First-principles data

- MgSe, (11-20) film, about 8 Å thick, with S for the outermost Se: r2SCAN+rVV10 ionization energy 6.61 eV
- zinc-blende InP in F-43m: PBEsol+D3 calculated smallest direct gap 0.460 eV; vs measured: band gap = 1.35 eV (sphalerite, at Γ)